Calculated properties

[LAK on r²SCAN geometries] amorphous-phase InGaZnO4, Ga atom (bonded to 4 O; 3.37 Å from the defect) at an O vacancy (charge 0; the missing O was bonded to 2 In and 1 Zn; nearest metals In at 1.7 Å, In at 2.0 Å, Zn at 2.6 Å, Ga at 3.4 Å and Ga at 3.7 Å) (remark: such values missed their lab check; a learned potential made the glass): quadrupole coupling C_Q of ⁷¹Ga = -13.7 MHz